Calculated properties

At the LAK with a full core hole on r²SCAN geometries level, an O atom (of a hydroxyl; neighbours Ga at 1.90 Å (which has 5 O), Zn at 2.02 Å (4 O); H at 0.973 Å; 0.97 Å from the defect) at interstitial H (charge +1; as a hydroxyl; nearest metals Ga at 2.4 Å, Ga at 2.4 Å, Zn at 2.5 Å, Zn at 2.6 Å and Zn at 2.9 Å) in non-crystalline Ga-Zn oxide of metal composition Ga:Zn = 1:1 (remark: such values missed their lab check; a learned potential made the glass) shows an O K-edge absorption onset shift relative to the same atom without the defect of 1.73 eV and a centre-of-gravity shift of the O K-edge absorption spectrum with respect to the same atom in the defect-free cell of 0.65 eV.
At the rev-vdW-DF2//r²SCAN+rVV10 level, the reaction Al(CO)2* + 3 F* → Al vacancy + AlF3(CO)2(g) at a top Al atom (originally bonded to 6 F) on 6-fold site of α-AlF<sub>3</sub>(01-12) (in-plane supercell area: 1.92 nm2) (remark: not checked against measurements; a state may be metastable) shows an energy to desorb the etch product of 2.38 eV.
At the r²SCAN on HSE06 geometries level, the vacancy–Ga complex (Vac<sub>Mg</sub>–Ga<sub>Mg</sub>) in periclase (MgO) (charge 0, spin 1/2, about Cs symmetry, nucleus: O with 5 Mg at 2.00 to 2.05 Å, 3.05 Å from the atom with the most spin) (remark: HSE06, which gave the structure, may spread the hole too far; in a test radical the isotropic part was over 25% off the all-electron value) shows an isotropic part of the ¹⁷O hyperfine tensor of -6.43 MHz and an anisotropic ¹⁷O hyperfine coupling constant b (A∥ = a + 2b) of -9.50 MHz.
According to transition-state theory on r²SCAN+rVV10, the reaction O-H* + O-SiI3* → (O)2SiI2* + HI (later ligand exchange; following O-H* + SiI4 → O-SiI3* + HI; the grafted Si is bonded to one O of the surface) on amorphous SiO<sub>2</sub> surface with an OH density of 4.1 nm⁻² (1.45 nm² simulation cell) (remark: this method missed its lab check on barriers; one patch of a glass that a learned potential made) has a base-10 logarithm of the barrier-crossing rate constant in s⁻¹ at 100 °C of -5.3, a base-10 logarithm of the barrier-crossing rate constant in s⁻¹ at 200 °C of -1.7, a base-10 logarithm of the barrier-crossing rate constant in s⁻¹ at 300 °C of 0.6 and a base-10 logarithm of the barrier-crossing rate constant in s⁻¹ at 400 °C of 2.2.